Calculated properties

r2SCAN on HSE06 geometries run on HfZrO4 (Pc), C on O's site next to a vacancy of O, polar orthorhombic phase, Hf and Zr in alternate (001) planes, charge -1, spin 1/2, on the O site with 1 Hf and 2 Zr at a mean 2.11 Å and the O site with 2 Hf and 2 Zr at a mean 2.19 Å, about C1 symmetry, nucleus: Zr with 6 O at 2.11 to 2.23 Å, with the most spin (remark: this charge is never the stable one; the isotropic part lacks core polarization; in a test radical the isotropic part was over 25% off the all-electron value) finished: anisotropic component (A∥ − A_iso)/2 of the ⁹¹Zr hyperfine tensor = -16.6 MHz
HSE06 hybrid DFT run on monoclinic ZrO2 (P21/c), chlorine on the oxygen site neighboring an oxygen vacancy defect, charge -2, spin 1/2, on the O site with 4 Zr at a mean 2.21 Å and the O site with 3 Zr at a mean 2.09 Å, about C1 symmetry, nucleus: Zr with 7 O at 2.05 to 2.40 Å, 5.65 Å from the atom with the most spin (remark: hardly checked against measurements for such a metal; the orbital term is left out, and may be large; the isotropic part lacks core polarization) finished: anisotropic component (A∥ − A_iso)/2 of the ⁹¹Zr hyperfine tensor = 0.70 MHz